{"formula": "CuAlTe2", "sg": "I-42d", "xc": "r2SCAN", "static dielectric constant": 10.1}
{"formula": "indium oxide chloride", "sg": "Pmmn", "xc": "HSE06", "computed band gap [eV]": 3.81}
{"formula": "Te3Cl2", "sg": "P21/c", "xc": "r2SCAN+D4", "computed Kane energy of the transition across the least direct gap [eV]": 0.29}
{"formula": "Li5VOF5", "sg": "P4/mmm", "xc": "HSE06", "formation energy [eV/atom]": -2.92}
{"formula": "Cs2TeSeS", "sg": "Cc", "xc": "r2SCAN+rVV10", "computed least direct gap [eV]": 1.30}
{"formula": "Sr3Sc2O5Te", "sg": "P4/mmm", "xc": "DD-r2SCANH with spin-orbit coupling", "computed band gap [eV]": 3.91}
{"formula": "LiGeAs", "sg": "R3m", "xc": "HSE06+D3", "formation energy [eV/atom]": -0.34}
{"formula": "HfNbReRu", "sg": "F-43m", "xc": "r2SCAN", "volume [Å³/atom]": 16.5}